First-principles data

formula  symmetry  case  theory  result
trigonal Cs3Sb2Br9  P-3m1  -1% uniaxial strain along [1-100]  MACE-MPA-0+D3(BJ) (machine-learned potential)  lowest optical phonon at the zone centre (negative if imaginary) 18.00 cm⁻¹
RbO  P-62m  -  DFT-PBEsol  lowest optical phonon at the zone centre (negative if imaginary) 63.80 cm⁻¹; mean electronic relative permittivity 2.845; long-wavelength refractive index (mean over directions) 1.687; birefringence (extraordinary less ordinary index) 0.052
Cu2Co2N  P4/mmm  -  PET-OMat-S (machine-learned potential)  lowest optical phonon at the zone centre (negative if imaginary) 71.19 cm⁻¹
δ′-niobium mononitride  -  -  PET-OMAD-S (machine-learned potential)  lowest optical phonon at the zone centre (negative if imaginary) 184.9 cm⁻¹
SnAl7  P4/mmm  -  PET-OMAD-S (machine-learned potential)  lowest optical phonon at the zone centre (negative if imaginary) 77.56 cm⁻¹
Nb3NiSi4  Pm  -  MACE-MPA-0 (machine-learned potential)  lowest optical phonon at the zone centre (negative if imaginary) 104.6 cm⁻¹
Ruddlesden-Popper Ba2ZrO4  I4/mmm  -  DFT-PBE  lowest optical phonon at the zone centre (negative if imaginary) 78.37 cm⁻¹; mean electronic relative permittivity 4.486
Al3P2As  I-4m2  -  vdW-DF2  lowest optical phonon at the zone centre (negative if imaginary) 113.4 cm⁻¹